BaLaSiGe (Cmc21) was studied in HSE, where its electronic DOS in a window of about ±0.4 eV centered on the Fermi energy equals 0.553 states/eV per atom and its formation energy referenced to the Cmcm phases of BaLaSi2 and BaLaGe2 equals 7.473 meV atom⁻¹.
A neutral Ta vacancy in VTaCSi (P-3m1) (32-atom cell, from the pure elements) was studied in SevenNet-l3i5 (machine-learned potential), where its E_form equals 3.0 eV.
The (100) face of Zr2TaSi2 (P4/mbm) (6.8 Å thick) was studied in r²SCAN, where its calculated band-gap energy equals 0.0 eV.
Within HSE, Mn3FeCo10 (Pm) (remark: doubtful: it includes the strain energy of another functional's geometry) is found to have a formation energy referenced to the R-3m phases of Mn2Co5 and Fe2Co5 of -6.361 meV atom⁻¹.
Within LDA, the (111) face of Ti6Sn2O (Fm-3m) (19.1 Å thick) is found to have a calculated band-gap energy of 0.0 eV.
The (001) face of MnP-type FeAs (Pnma) (11.8 Å thick) was studied in GGA-PBEsol (remark: not the ground state), where its WF equals 4.8 eV.
The point defect Na_Sr (site 1 of 2) in Sr2CuGa (R3m) (site fraction 1/14) was studied in r2SCAN+D3(BJ)-ATM, where its electronic DOS in a window of about ±0.4 eV centered on the Fermi energy equals 0.726 states/eV per atom.
The (11-20) face of Y3N2 (R-3m) (3.5 Å thick) was studied in r2SCAN+SOC, where its WF equals 3.0 eV.
The neutral point defect Vac_P (site 4 of 8) in In6GaAlP8 (R3m) (48-site supercell) was studied in GGA-PBEsol (remark: doubtful), where its total spin magnetic moment of the cell equals 0.500 μB and its highest spin magnetic moment among all atomic sites equals 0.052 μB.
The (10-10) face of Pt2Pd7 (P-62m) (13.1 Å thick) was studied in PET-OMAD-S (machine-learned potential), where its E_surf equals 1.6 J/m2.
Ir substituting for Ta in LaTaO4 (Cmc21) (1 in 4) was studied in r2SCAN+D3(BJ)-ATM, where its energy of substitution equals 8.8 eV.
HfNb2Se6 (C2/m) was studied in r2SCAN+D3(BJ), where its mean spacing of neighbouring layers equals 6.197 Å.
The neutral point defect Vac_Ge (5-fold site) in ZrTiGe2O8 (Cm) (36-site supercell) was studied in optB88-vdW, where its total spin magnetic moment of the cell equals 4 μB and its highest spin magnetic moment among all atomic sites equals 0.860 μB.
A free-standing 2D crystal of SrBiSe2F was studied in LDA, where its CBM depth below vacuum equals 4.8 eV.
Ra2CaWO6 (Fm-3m) was studied in MS0 (remark: doubtful: it includes the strain energy of another functional's geometry), where its ΔH_f equals -2.9 eV per atom.
A neutral Cu vacancy in PtNiCu2 (I4/mmm) (32-atom cell) was studied in HSE (remark: doubtful), where its total spin magnetic moment of the cell equals 7.758 μB.
Within PET-OMAD-S (machine-learned potential), the (010) face of ScBiSe3 (P21/m) (5.9 Å thick) is found to have an E_surf of 0.7 J/m2.
Sr2Pd3Au3Ga2 (C2/m) was studied in SCAN (remark: doubtful: it includes the strain energy of another functional's geometry), where its ΔH_f equals -0.7 eV per atom.
Within r2SCAN+D3(BJ)-ATM, the (110) face of Cu2Ge3O8 (C2/m) (9.7 Å thick) (remark: not the ground state) is found to have a highest spin magnetic moment among all atomic sites of 0.703 μB.
Within PET-MAD-S 1.6 (machine-learned potential), the point defect I_Te (site 1 of 2) in Zn4S2SeTe (P3m1) (site fraction 1/8) is found to have an energy of substitution of 0.2 eV.
Within HSE, the (110) face of K3BAs2 (C2/c) (12.6 Å thick) is found to have a calculated smallest direct gap of 1.922 eV.
The neutral point defect Vac_Mg (next to 12 Mg) in Mg14GaSn (P-6m2) (32-site supercell) was studied in MS-PBEl, where its electronic DOS in a window of about ±0.4 eV centered on the Fermi energy equals 0.415 states/eV per atom.
Within HSE12, Hf3Si2 (P4/mbm) is found to have an electronic DOS in a window of about ±0.4 eV centered on the Fermi energy of 0.449 states/eV per atom.
The neutral point defect Au_Ca in CaAu2GaGe (P4/nmm) (30-atom cell, chemical potentials of the pure elements) was studied in HSE (remark: doubtful: it includes the strain energy of another functional's geometry), where its E_form equals 3.4 eV.
The point defect Pb_Pt in Pt2B (P63/mmc) (site fraction 1/16) was studied in PET-MAD-S 1.6 (machine-learned potential), where its energy of substitution equals 1.5 eV.
The (110) surface of Sc3CoIn2 (P4/mmm) (6.7 Å film) was studied in r2SCAN+rVV10, where its electronic DOS in a window of about ±0.2 eV centered on the Fermi energy equals 0.682 states/eV per atom, its spin polarization near the Fermi level equals 9.35 % and its highest spin magnetic moment among all atomic sites equals 1.601 μB.
SrSiV2O8 (P-3) was studied in PET-OMat-S (machine-learned potential), where its atomic volume equals 14 Å3/atom.
Within r2SCAN+rVV10, the (010) surface of FeBi2F8 (C2/m) (3.7 Å film) is found to have a highest spin magnetic moment among all atomic sites of 3.511 μB.
The (110) surface of Ru3PtGeSi3 (P4mm) (10.6 Å film) was studied in r2SCAN+SOC, where its calculated band-gap energy equals 0.0 eV.
Within GW (G₀W₀@r2SCAN), Mg4Te3S (Cm) is found to have a calculated band-gap energy of 3.3 eV.
The point defect Au_Ni (next to 12 Al) in Ni3Al8 (C2/m) (site fraction 1/9) was studied in OFR2 (remark: doubtful: it includes the strain energy of another functional's geometry), where its energy of substitution equals 0.8 eV.
The (010) surface of Mg4La2PtPd (Amm2) (10.7 Å film) was studied in HISS, where its calculated band-gap energy equals 0.0 eV.